| Compound | Symmetry | Case | Theory | Remark | Result | lab value |
|---|---|---|---|---|---|---|
| RuOF<sub>2</sub> | C2/c | - | r²SCAN | - | shear modulus 47 GPa; Young's modulus 103 GPa | - |
| rhombohedral NdAl3C3 | R3m, rhombohedral | - | the study of doping limits (r²SCAN+rVV10, against HSE06's band edges) | - | p-type dopability limit above the valence band edge 0.64 eV; n-type dopability limit below the conduction-band minimum (CBM) -1.04 eV | - |
| Rb<sub>4</sub>Lu<sub>3</sub>BiO<sub>8</sub> (rubidium lutetium bismuth oxide) | P6<sub>3</sub>/mmc | (10-11) slab | band alignment in G0W0 (on r²SCAN's bands) | a learned potential puts a cut that couldn't be used 0.07 J/m² lower | G₀W₀ ionization energy (IE) of the lowest-energy facet 4.78 eV; G0W0 electron affinity 0.34 eV | - |
| Sn2GeO6 | P42/mnm | Sb on Sn's site | a hydrogen-like model (on r²SCAN's band mass) | a hydrogen-like estimate | donor transition level below the conduction band minimum 0.02 eV; depth of the deepest CTL from the closest band edge 0.02 eV | - |
| Mg<sub>16</sub>ReSb<sub>7</sub>N<sub>24</sub> | Pm | spin-paired calculation | r²SCANh | - | formation energy -0.5 eV atom⁻¹ | - |
| LuAuO<sub>2</sub> (lutetium gold oxide) | P6<sub>3</sub>/mmc | - | HSE | - | calculated smallest direct band-gap energy E<sub>g</sub>,dir 3.55 eV | - |
| molybdenum trifluoride (MoF<sub>3</sub>) | Pm-3m | - | r²SCAN+U+rVV10 | - | maximum on-site magnetic moment 1.73 Bohr magnetons; saturation magnetisation μ_0M_s 0.00 T; energy change from FM to the most stable non-FM ordering -94 meV per magnetic atom | MoF3 (rhombohedral VF3 type, R-3c): ordered moment = 3 μB (for Mo, approximate, neutron diffraction) |
| YZnAsO | R-3m | point defect H<sub>i</sub> | the study of a defect (r²SCAN, against HSE06's band edges) | - | formation energy of the defect with the Fermi level at mid-gap, under growth conditions that favour it 0.40 eV | - |
| Ca<sub>3</sub>Co(SeO<sub>3</sub>)<sub>4</sub> | I4<sub>1</sub>/a | - | r²SCAN+U | the magnetic order is undecided | magnetic moment 0.1 μB per atom | - |
| AgGa<sub>3</sub>Te<sub>5</sub> (silver gallium telluride) | P2<sub>1</sub>3 | - | r²SCAN+rVV10 | - | formation energy -0.2 eV atom⁻¹ | - |
| Cs<sub>2</sub>InIrTe<sub>2</sub>Se<sub>2</sub> | R-3m | - | r²SCAN | - | ρ 6.63 g/cc; energy relative to competing phases 118 meV per atom; cohesive energy E<sub>c</sub> 3.38 eV atom⁻¹ | - |
| LiInSiTeSe<sub>3</sub> | P1 | - | the study of doping limits (r²SCAN+rVV10, against HSE06's band edges) | - | p-type dopability limit above the valence band edge 0.82 eV; n-type dopability limit below the conduction-band minimum (CBM) 1.00 eV; lower of the two doping limits, each measured into the gap from its band edge 0.82 eV | - |
| Sr5Ti4TaN10 | P4/n | - | r²SCAN | - | B<sub>0</sub> 132 GPa | - |
| TcPd6Au | C2/m | - | GGA-PBEsol | - | volume 15 Å3/atom | - |
| Cs<sub>3</sub>Sc<sub>8</sub>Th<sub>3</sub>Se<sub>16</sub> (cesium scandium thorium selenide) | R-3m | - | r²SCAN | - | formation energy -1.9 eV atom⁻¹ | - |
| I-copper tungsten sulfide | I-42m | - | rev-vdW-DF2 | - | ρ 4.90 g/cc; energy relative to competing phases 56 meV per atom | - |
| CsTi<sub>2</sub>W<sub>8</sub>Si<sub>20</sub>N<sub>40</sub> | Pm | - | r²SCAN | - | volume 13 Å3/atom | - |
| ZnInAsTe | R3m | - | r²SCAN+rVV10 | - | volume 28 Å3/atom | - |
| cubic tantalum carbide | - | neutral point defect V<sub>Ta</sub> | r²SCAN | - | formation energy of a vacancy of the most electropositive element 3.24 eV; total magnetic moment difference (cell with one vacancy minus perfect cell) 0.00 Bohr magnetons | - |
| ordered Mg<sub>0.25</sub>Cd<sub>0.75</sub>Te | P-43m | (210) slab | r²SCAN+rVV10 | - | γ<sub>surf</sub> 0.5 J m-2 | - |
| orthorhombic lanthanum rhodate | - | - | HSE | - | calculated E<sub>gap</sub> 2.1 eV | band gap = 1.6 eV (perovskite, approximate value) |
| K<sub>9</sub>BaO(CN<sub>2</sub>)<sub>4</sub>F | P2 | - | r²SCAN | - | shear modulus 14 GPa; Young's modulus 37 GPa | - |
| β′-MoO3 | P21/c | - | r²SCAN+U | - | ρ 4.47 g/cc; energy relative to competing phases -37 meV per atom | MoO3 (molybdite, Pnma): density = 4.71 g/cm³ (299 K, X-ray density) |
| Ti<sub>9</sub>N<sub>7</sub> (titanium nitride) | P-1 | - | r²SCAN | - | calculated E<sub>gap</sub> 0.0 eV | - |